Computed values

C3H12N12O2 (P-1)
functional: r2SCAN+rVV10 shifted to the HSE06 gap
threshold energy for direct absorption of 1 per micrometer: 4.56 eV
calculated absorption onset relative to the band gap: 0.03 eV
threshold energy for direct absorption of 10 per micrometer: 4.69 eV
direct contribution to the absorption coefficient at 589 nm: 0.00 per μm
theoretical maximum power conversion efficiency of a 0.5 μm thick solar cell from direct absorption: 0.0 %

CaCrP4O12 (C2/c)
functional: r2SCAN+U shifted to the HSE06 gap
threshold energy for direct absorption of 1 per micrometer: 4.07 eV
calculated absorption onset relative to the band gap: 0.04 eV
threshold energy for direct absorption of 10 per micrometer: 8.29 eV
direct contribution to the absorption coefficient at 589 nm: 0.00 per μm
theoretical maximum power conversion efficiency of a 0.5 μm thick solar cell from direct absorption: 0.0 %

LaMnO6SbSr (Pc)
functional: r2SCAN+U shifted to the HSE06 gap
threshold energy for direct absorption of 1 per micrometer: 3.93 eV
calculated absorption onset relative to the band gap: 0.56 eV
threshold energy for direct absorption of 10 per micrometer: 4.53 eV
direct contribution to the absorption coefficient at 589 nm: 0.00 per μm
theoretical maximum power conversion efficiency of a 0.5 μm thick solar cell from direct absorption: 0.4 %

O5SnSr2Zn (Cmc2_1)
functional: r2SCAN shifted to the HSE06 gap
threshold energy for direct absorption of 1 per micrometer: 3.60 eV
calculated absorption onset relative to the band gap: 0.15 eV
threshold energy for direct absorption of 10 per micrometer: 5.11 eV
direct contribution to the absorption coefficient at 589 nm: 0.00 per μm
theoretical maximum power conversion efficiency of a 0.5 μm thick solar cell from direct absorption: 0.9 %

Ca3Cl8Ni (R-3m)
functional: r2SCAN+U+rVV10 shifted to the HSE06 gap
threshold energy for direct absorption of 1 per micrometer: 4.65 eV
calculated absorption onset relative to the band gap: 0.19 eV
threshold energy for direct absorption of 10 per micrometer: 6.81 eV
direct contribution to the absorption coefficient at 589 nm: 0.00 per μm
theoretical maximum power conversion efficiency of a 0.5 μm thick solar cell from direct absorption: 0.0 %

Er2P3N7 (P-421m)
functional: r2SCAN shifted to the HSE06 gap
remark: 4f levels left out
threshold energy for direct absorption of 1 per micrometer: 5.35 eV
calculated absorption onset relative to the band gap: 0.75 eV
threshold energy for direct absorption of 10 per micrometer: 5.94 eV
direct contribution to the absorption coefficient at 589 nm: 0.00 per μm
theoretical maximum power conversion efficiency of a 0.5 μm thick solar cell from direct absorption: 0.0 %

C7H4Cl4FGaO (P2_1/m)
functional: r2SCAN+rVV10 shifted to the HSE06 gap
threshold energy for direct absorption of 1 per micrometer: 3.78 eV
calculated absorption onset relative to the band gap: 0.07 eV
threshold energy for direct absorption of 10 per micrometer: 3.80 eV
direct contribution to the absorption coefficient at 589 nm: 0.00 per μm
theoretical maximum power conversion efficiency of a 0.5 μm thick solar cell from direct absorption: 0.3 %

Tl2Zr(AsO4)2 (P-3)
functional: r2SCAN shifted to the HSE06 gap
threshold energy for direct absorption of 1 per micrometer: 5.00 eV
calculated absorption onset relative to the band gap: 0.06 eV
threshold energy for direct absorption of 10 per micrometer: 5.18 eV
direct contribution to the absorption coefficient at 589 nm: 0.00 per μm
theoretical maximum power conversion efficiency of a 0.5 μm thick solar cell from direct absorption: 0.0 %

LaTiSbO6 (P312)
functional: r2SCAN shifted to the HSE06 gap
threshold energy for direct absorption of 1 per micrometer: 5.08 eV
calculated absorption onset relative to the band gap: 0.38 eV
threshold energy for direct absorption of 10 per micrometer: 5.16 eV
direct contribution to the absorption coefficient at 589 nm: 0.00 per μm
theoretical maximum power conversion efficiency of a 0.5 μm thick solar cell from direct absorption: 0.0 %

MgZr(PO4)2·4H2O (P-1)
functional: r2SCAN shifted to the HSE06 gap
threshold energy for direct absorption of 1 per micrometer: 6.44 eV
calculated absorption onset relative to the band gap: 0.10 eV
threshold energy for direct absorption of 10 per micrometer: 6.68 eV
direct contribution to the absorption coefficient at 589 nm: 0.00 per μm
theoretical maximum power conversion efficiency of a 0.5 μm thick solar cell from direct absorption: 0.0 %

H4Mg3O5 (P-3m1)
functional: r2SCAN+rVV10 shifted to the HSE06 gap
threshold energy for direct absorption of 1 per micrometer: 5.88 eV
calculated absorption onset relative to the band gap: 0.04 eV
threshold energy for direct absorption of 10 per micrometer: 6.98 eV
direct contribution to the absorption coefficient at 589 nm: 0.00 per μm
theoretical maximum power conversion efficiency of a 0.5 μm thick solar cell from direct absorption: 0.0 %

LiCa2Mn2Si5O14(OH) (P-1)
functional: r2SCAN+U shifted to the HSE06 gap
threshold energy for direct absorption of 1 per micrometer: 6.00 eV
calculated absorption onset relative to the band gap: 1.19 eV
threshold energy for direct absorption of 10 per micrometer: 7.63 eV
direct contribution to the absorption coefficient at 589 nm: 0.00 per μm
theoretical maximum power conversion efficiency of a 0.5 μm thick solar cell from direct absorption: 0.0 %

BaK2NpO5 (Immm)
functional: r2SCAN shifted to the HSE06 gap
threshold energy for direct absorption of 1 per micrometer: 4.96 eV
calculated absorption onset relative to the band gap: 0.90 eV
threshold energy for direct absorption of 10 per micrometer: 5.06 eV
direct contribution to the absorption coefficient at 589 nm: 0.00 per μm
theoretical maximum power conversion efficiency of a 0.5 μm thick solar cell from direct absorption: 0.0 %

F8InNaSn2 (P2/m)
functional: r2SCAN+rVV10 shifted to the HSE06 gap
threshold energy for direct absorption of 1 per micrometer: 4.57 eV
calculated absorption onset relative to the band gap: 0.62 eV
threshold energy for direct absorption of 10 per micrometer: 4.77 eV
direct contribution to the absorption coefficient at 589 nm: 0.00 per μm
theoretical maximum power conversion efficiency of a 0.5 μm thick solar cell from direct absorption: 0.0 %

RbBa2Ni2F9 (R3m)
functional: r2SCAN+U shifted to the HSE06 gap
threshold energy for direct absorption of 1 per micrometer: 6.43 eV
calculated absorption onset relative to the band gap: 0.04 eV
threshold energy for direct absorption of 10 per micrometer: 6.73 eV
direct contribution to the absorption coefficient at 589 nm: 0.00 per μm
theoretical maximum power conversion efficiency of a 0.5 μm thick solar cell from direct absorption: 0.0 %

Na2SrI2Br2 (C2/m)
functional: r2SCAN+rVV10 shifted to the HSE06 gap
threshold energy for direct absorption of 1 per micrometer: 4.48 eV
calculated absorption onset relative to the band gap: 0.22 eV
threshold energy for direct absorption of 10 per micrometer: 5.53 eV
direct contribution to the absorption coefficient at 589 nm: 0.00 per μm
theoretical maximum power conversion efficiency of a 0.5 μm thick solar cell from direct absorption: 0.0 %

MgO5SiSn (C2/c)
functional: r2SCAN shifted to the HSE06 gap
threshold energy for direct absorption of 1 per micrometer: 5.26 eV
calculated absorption onset relative to the band gap: 0.42 eV
threshold energy for direct absorption of 10 per micrometer: 6.49 eV
direct contribution to the absorption coefficient at 589 nm: 0.00 per μm
theoretical maximum power conversion efficiency of a 0.5 μm thick solar cell from direct absorption: 0.0 %

CdF11NaZr2 (C2/m)
functional: r2SCAN shifted to the HSE06 gap
threshold energy for direct absorption of 1 per micrometer: 8.77 eV
calculated absorption onset relative to the band gap: 0.50 eV
threshold energy for direct absorption of 10 per micrometer: 9.17 eV
direct contribution to the absorption coefficient at 589 nm: 0.00 per μm
theoretical maximum power conversion efficiency of a 0.5 μm thick solar cell from direct absorption: 0.0 %

Ba2In2O10SSi3 (Pca2_1)
functional: r2SCAN shifted to the HSE06 gap
threshold energy for direct absorption of 1 per micrometer: 5.11 eV
calculated absorption onset relative to the band gap: 0.66 eV
threshold energy for direct absorption of 10 per micrometer: 5.77 eV
direct contribution to the absorption coefficient at 589 nm: 0.00 per μm
theoretical maximum power conversion efficiency of a 0.5 μm thick solar cell from direct absorption: 0.0 %

C16H22Cl2N2O6PdS2 (P-1)
functional: r2SCAN+rVV10 shifted to the HSE06 gap
threshold energy for direct absorption of 1 per micrometer: 3.93 eV
calculated absorption onset relative to the band gap: 0.19 eV
threshold energy for direct absorption of 10 per micrometer: 4.64 eV
direct contribution to the absorption coefficient at 589 nm: 0.00 per μm
theoretical maximum power conversion efficiency of a 0.5 μm thick solar cell from direct absorption: 0.1 %

LaHO (P4/nmm)
functional: r2SCAN shifted to the HSE06 gap
threshold energy for direct absorption of 1 per micrometer: 4.09 eV
calculated absorption onset relative to the band gap: 0.68 eV
threshold energy for direct absorption of 10 per micrometer: 4.62 eV
direct contribution to the absorption coefficient at 589 nm: 0.00 per μm
theoretical maximum power conversion efficiency of a 0.5 μm thick solar cell from direct absorption: 0.0 %

ClLaO3Se (Pnma)
functional: r2SCAN shifted to the HSE06 gap
threshold energy for direct absorption of 1 per micrometer: 6.13 eV
calculated absorption onset relative to the band gap: 0.04 eV
threshold energy for direct absorption of 10 per micrometer: 6.14 eV
direct contribution to the absorption coefficient at 589 nm: 0.00 per μm
theoretical maximum power conversion efficiency of a 0.5 μm thick solar cell from direct absorption: 0.0 %

AlNO2Zn2 (Cmc2_1)
functional: r2SCAN shifted to the HSE06 gap
threshold energy for direct absorption of 1 per micrometer: 3.36 eV
calculated absorption onset relative to the band gap: 0.05 eV
threshold energy for direct absorption of 10 per micrometer: 4.19 eV
direct contribution to the absorption coefficient at 589 nm: 0.00 per μm
theoretical maximum power conversion efficiency of a 0.5 μm thick solar cell from direct absorption: 1.9 %

PbCuP2O7 (P21/c)
functional: r2SCAN shifted to the HSE06 gap
threshold energy for direct absorption of 1 per micrometer: 3.99 eV
calculated absorption onset relative to the band gap: 0.05 eV
threshold energy for direct absorption of 10 per micrometer: 4.66 eV
direct contribution to the absorption coefficient at 589 nm: 0.00 per μm
theoretical maximum power conversion efficiency of a 0.5 μm thick solar cell from direct absorption: 0.0 %